Calculated properties

| Compound | Symmetry | Method | Remark | Result |
|---|---|---|---|---|
| orthorhombic PtGeSe | Pca21 | Boltzmann equation in the hybrid HSE06 | - | ratio of coherences' conductivity κC to total lattice thermal conductivity at 300 K (Boltzmann equation, HSE06) 0.38 %; κph anisotropy ratio (max/min, 300 K, HSE06-BTE) 1.32; HSE06 Boltzmann-transport lattice thermal conductivity κl along the poorest-conducting direction at 300 K 15.40 W/m·K; phonon ⟨Γ/ω⟩ at 300 K (HSE06, BTE) 0.28 %; HSE06 lattice thermal conductivity κ_lat at 300 K, averaged over x, y and z 18.1 W/m·K |
| monoclinic Mn3Al2Si4 | C2 | r²SCAN | - | shear modulus G 104 GPa; E-modulus 251 GPa |
| Mg2Zr6CN7 | Fm-3m | r²SCAN, for the best-conducting or the mean polarisation | - | ħω_p of the lowest plasmon (most conductive polarisation or polarisation average) 2.17 eV |
| rhombohedral Lu5YN4 | R-3m | GGA-PBEsol | the magnetic order is undecided | net spin moment 0.09 Bohr magnetons per atom |